orthorhombic CaZrO3 (Pnma); diffusion Monte Carlo on cohesion (with LDA's fixed nodes); diffusion Monte Carlo cohesive energy 6.88 eV atom⁻¹